Calculations on Sn_Ga (site 4 of 4) in Al2Ga4BP7 (R3m, #160) (1 in every 16 substituted) with LDA yield a theoretical largest eigenvalue gap in the neighborhood of the Fermi level of 0.692 eV and a theoretical energy of the lowest unoccupied state relative to the highest occupied state of 0.000 eV.
Calculations on the (100) surface of Sc3SiSe2 (Immm) (7.6 Å film) with MS-PBEl yield a density of states N(E) averaged over approximately EF ± 0.2 eV of 0.471 states/eV per atom.
With PET-OMat-S (machine-learned potential), we obtain for Ag_Au in Al3AuSc2 (R-3m, #166) (1 in every 8 substituted) a substitution energy E_sub of 0.98 eV.
Calculations on Nb2W2Mo3 (C2/m) with r2SCAN yield a formation energy from the elements of -0.08 eV per atom.
Calculations on Ni substituting for W in WRh3 (P63/mmc) (1 in 6) with HSE06 yield a density of states N(E) averaged over approximately EF ± 0.4 eV of 0.529 states/eV per atom, a spin polarization near the Fermi level of 3.22 %, a total spin magnetic moment of the cell of 1.988 Bohr magnetons and a largest local magnetic moment (spin contribution) of 1.537 Bohr magnetons.
Calculations on a (100) film of Co5Cr (parent-cubic {110} orientation, thickness of about 7 Å, with replacement of the outermost cobalt by manganese) with LDA (remark: doubtful) yield an electron work function of 3.71 eV.
Calculations on RuB (I41md) with PET-MAD-S 1.6 (machine-learned potential) yield a formation energy from the elements of -0.34 eV per atom.
With LDA, we obtain for V_Te× (site 5 of 6) in Mo3WS2Te6 (Cm, #8) (simulation box of 24 atoms) a theoretical energy of the lowest unoccupied state relative to the highest occupied state of 0.000 eV.